Simulation summary

A Pd-for-Al substitution in cubic AlP was studied in r2SCAN with HSE06 band edges, where its zero phonon line (hole capture at charge -1) equals 1.22 eV, its relaxation energy (hole capture at charge -1) equals 0.15 eV, its mean phonon energy (hole capture at charge -1) equals 43 meV, its lower bound on the Huang Rhys factor (hole capture at charge -1) equals 3.5, its classical barrier to nonradiative capture (hole capture at charge -1) equals 1.90 eV and its emission width at 300 K (hole capture at charge -1) equals 0.23 eV.
A Fe-for-Si substitution in zircon-type ZrSiO$_{4}$ was studied in HSE06 (remark: this method missed its lab check on levels), where its zero phonon line (electron capture at charge 0) equals 4.64 eV, its relaxation energy (electron capture at charge 0) equals 1.43 eV, its mean phonon energy (electron capture at charge 0) equals 95 meV, its lower bound on the Huang Rhys factor (electron capture at charge 0) equals 15.1, its classical barrier to nonradiative capture (electron capture at charge 0) equals 1.81 eV and its emission peak if radiative (electron capture at charge 0) equals 3.21 eV.
Within r2SCAN with HSE06 band edges, a Rh-for-Mg substitution in tetragonal MgF$_{2}$ is found to have a zero phonon line (electron capture at charge +1) of 4.78 eV, a relaxation energy (electron capture at charge +1) of 1.98 eV, a mean phonon energy (electron capture at charge +1) of 68 meV, a lower bound on the Huang Rhys factor (electron capture at charge +1) of 29.1, a classical barrier to nonradiative capture (electron capture at charge +1) of 0.99 eV and an emission width at 300 K (electron capture at charge +1) of 0.93 eV.
The As interstitial in LiNbO3-type LiTaO$_{3}$ was studied in r2SCAN with HSE06 band edges (remark: a lower state may be missing), where its zero phonon line (hole capture at charge -1) equals 3.83 eV, its relaxation energy (hole capture at charge -1) equals 1.34 eV and its emission width at 300 K (hole capture at charge -1) equals 0.70 eV.
A Re-for-Ga substitution in cubic gallium aluminum phosphide (GaAl$_{3}$P$_{4}$) in P$\bar{4}$3m, No. 215 (chemically ordered alloy) was studied in DD-RSH-CAM, where its zero phonon line (electron capture at charge +1) equals 1.52 eV, its relaxation energy (electron capture at charge +1) equals 0.12 eV, its emission peak if radiative (electron capture at charge +1) equals 1.40 eV and its emission width at 300 K (electron capture at charge +1) equals 0.18 eV.
A Sn-for-Se substitution in rock-salt PbSe in Fm$\bar{3}$m, No. 225 was studied in r2SCAN+rVV10 with HSE06 band edges (remark: a lower state may be missing; a charge may not be stable; this method missed its lab check on levels), where its zero phonon line (electron capture at charge -1) equals 0.41 eV.
Within HSE06, a Hf-for-Ge substitution in triclinic Ge$_{4}$SeS$_{3}$ in P$\bar{1}$, No. 2 (ordered alloy, Wyckoff position 2i, coordinated by 3 S at an average distance of 2.44 Å) (remark: a less sure level) is found to have a zero phonon line (hole capture at charge +1) of 0.88 eV, a relaxation energy (hole capture at charge +1) of 0.21 eV, a mean phonon energy (hole capture at charge +1) of 29 meV, a lower bound on the Huang Rhys factor (hole capture at charge +1) of 7.3, a classical barrier to nonradiative capture (hole capture at charge +1) of 0.52 eV and an emission peak if radiative (hole capture at charge +1) of 0.66 eV.
Within r2SCAN+rVV10 with HSE06 band edges, interstitial Pt in zinc-blende CdTe in F-43m (remark: a lower state may be missing) is found to have a zero phonon line (electron capture at charge +1) of 1.13 eV, a relaxation energy (electron capture at charge +1) of 0.17 eV, a mean phonon energy (electron capture at charge +1) of 16 meV, a lower bound on the Huang Rhys factor (electron capture at charge +1) of 11.1, a classical barrier to nonradiative capture (electron capture at charge +1) of 1.30 eV and an emission width at 300 K (electron capture at charge +1) of 0.23 eV.